Computed values

A (111)-oriented surface of L12 VPt₃ (6.8 Å thick film) was studied in r²SCAN, where its calculated electronic band gap equals 0.00 eV.
Ga3AlP3As (R3m) was studied in GGA-PBEsol, where its unit-cell parameter a equals 3.888 Å, its lattice constant c equals 38.11 Å, its volumetric mass density equals 4.035 g/cm³, its ⟨d_NN⟩ equals 2.367 Å and its minimum nearest-neighbour distance equals 2.355 Å.